Simulation summary

Task: estimate the DFT (r2SCAN) result for Sc2Ag4Cu2B (I4/mmm).
Answer: DOS within ~0.2 eV of E_F 0.700 states/eV per atom